Simulation summary

Formula  System  Method  Remark  Result
protonolysis reaction InH2Cl(g) + H2(g) → InH3(g) + HCl(g)  -  PBE0-D3(BJ)//ωB97X-D3(BJ)  the same calculation in ωB97M-V missed its lab check on activation energies; the saddle lies below the separated products  ΔH‡(298 K) relative to separated reactants on the singlet surface 106.2 kJ/mol
gas-phase protolysis Pt(CH3)(cod)Cl + HCl → Pt(cod)Cl2 + CH4  cod: 1,5-cyclooctadiene  PBE0-D3(BJ)//ωB97X-D3(BJ)  the same calculation in ωB97M-V missed its lab check on activation energies  ΔH‡(298 K) relative to separated reactants on the singlet surface 69.2 kJ/mol
bimolecular gas-phase abstraction step F + AlH(CH3)2 → AlH(CH2)(CH3) + HF  -  CCSD(T)//ωB97X-D3(BJ)  the same calculation in ωB97M-V missed its lab check on activation energies; the saddle lies below the separated products  enthalpic barrier at 298 K from infinitely separated reactants along the doublet reaction path -189.2 kJ/mol
metathesis reaction SiHCl3 + SnCl4 → SiCl4 + SnHCl3 in the gas phase  -  ωB97M-V//ωB97X-D3(BJ)  not checked against measurements  ΔH‡(298 K) relative to separated reactants on the singlet surface 147.5 kJ/mol
protonolysis reaction BCl2CH3(g) + HCl(g) → BCl3(g) + CH4(g)  -  r2SCAN-D4//ωB97X-D3(BJ)  the same calculation in ωB97M-V missed its lab check on activation energies  ΔH‡(298 K) relative to separated reactants on the singlet surface 108.0 kJ/mol
gas-phase protolysis Ir(EtCp)(CO)2 + CH3OH → Ir(CH3O)(CO)2 + EtCpH  EtCpH: 1-ethylcyclopentadiene  ωB97M-V//ωB97X-D3(BJ)  this method missed its lab check on activation energies; the saddle lies below the separated products; part of the path wasn't followed, so the barrier may be higher  ΔH‡(298 K) relative to separated reactants on the singlet surface 98.3 kJ/mol
metathesis reaction BBr3 + SiH(CH3)3 → BHBr2 + SiBr(CH3)3 in the gas phase  -  PW6B95-D3(BJ)//ωB97X-D3(BJ)  not checked against measurements  ΔH‡(298 K) relative to separated reactants on the singlet surface 38.0 kJ/mol
bimolecular gas-phase abstraction step O + Ga(C2H5)3 → Ga(C2H4)(C2H5)2 + OH  -  PBE0-D3(BJ)//ωB97X-D3(BJ)  the same calculation in ωB97M-V missed its lab check on activation energies; the saddle lies below the separated products  Δ‡H at 298 K (triplet PES, referenced to separated reactants) -118.0 kJ/mol
the gas-phase protolysis SiF2(OH)2 + H2O → SiF(OH)3 + HF  -  CCSD(T)//ωB97X-D3(BJ)  the same calculation in ωB97M-V missed its lab check on activation energies  ΔH‡(298 K) relative to separated reactants on the singlet surface 96.2 kJ/mol
the gas-phase abstraction WH2Cp2 + CF3 → WHCp2 + CHF3  -  ωB97M-V//ωB97X-D3(BJ)  this method missed its lab check on activation energies; strong spin-orbit coupling is left out  enthalpic barrier at 298 K from infinitely separated reactants along the doublet reaction path -13.4 kJ/mol
gas-phase protolysis SiH(N(CH3)2)(NH2)2 + NH3 → Si(N(CH3)2)(NH2)3 + H2  -  PW6B95-D3(BJ)//ωB97X-D3(BJ)  the same calculation in ωB97M-V missed its lab check on activation energies  ΔH‡(298 K) relative to separated reactants on the singlet surface 140.8 kJ/mol
gas-phase protonolysis MoO2F2 + (CH3)3CNH2 → MoO2((CH3)3CNH)F + HF  -  PBE0-D3(BJ)//ωB97X-D3(BJ)  the same calculation in ωB97M-V missed its lab check on activation energies; the saddle lies below the separated products  ΔH‡(298 K) relative to separated reactants on the singlet surface 11.3 kJ/mol
oxidative addition RhCl(PF3)(g) + PH3(g) → RhH(PH2)Cl(PF3)(g)  -  CCSD(T)//ωB97X-D3(BJ)  the same calculation in ωB97M-V missed its lab check on activation energies; its basis overbinds saddles with such heavy atoms, so the barrier is probably too low  Δ‡H at 298 K (triplet PES, referenced to separated reactants) -38.4 kJ/mol
metathesis reaction Si(CH3)(OCH3)3 + Al(CH3)3 → Si(CH3)2(OCH3)2 + Al(CH3O)(CH3)2 in the gas phase  -  PBE0-D3(BJ)//ωB97X-D3(BJ)  not checked against measurements  ΔH‡(298 K) relative to separated reactants on the singlet surface 22.6 kJ/mol
formation of Ru(NH2NH)(OH)F4 from RuOF4 and N2H4 via gas-phase addition  -  PW6B95-D3(BJ)//ωB97X-D3(BJ)  not checked against measurements; spin-contaminated  ΔH‡(298 K) relative to separated reactants on the singlet surface 2.3 kJ/mol
gas-phase abstraction Cu(Me-amd) + CH3 → Cu(CH3NC(CH2)NCH3) + CH4  Me-amd: N,N'-dimethylacetamidinate  PW6B95-D3(BJ)//ωB97X-D3(BJ)  the same calculation in ωB97M-V missed its lab check on activation energies  enthalpic barrier at 298 K from infinitely separated reactants along the doublet reaction path 32.5 kJ/mol